bixbyite In2O3 (Ia-3), interstitial hydrogen atom (H_i), defect charge of +1 by DFT-PBEsol => separation between hydrogen and its 3rd closest neighbouring oxygen atom 2.57 Å, k_stretch(H–O) for the 3rd nearest O -0.4 eV/Å², distance between H and its 4th closest O neighbour 2.59 Å, spring constant along the line from hydrogen to the 4th closest oxygen atom -0.4 eV/Å², 2nd shortest H-In interatomic distance around H 2.60 Å, H–In stretching force constant for the 2nd nearest In atom 1.7 eV/Å²
β-Ga2O3 (C2/m), interstitial H, charge +1 by DFT-HSE06 => nearest-neighbor H–O distance 1.06 Å, bond-stretching force constant k between H and its nearest O neighbor 15.4 eV/Å², 2nd shortest H-O interatomic distance around H 1.39 Å, H–O stretching force constant for the 2nd nearest O atom -3.8 eV/Å², H–Ga distance to the 2 nearest Ga neighbors 2.35 Å, harmonic hydrogen–gallium stretch constant for the 2 closest gallium atoms 2.9 eV/Å²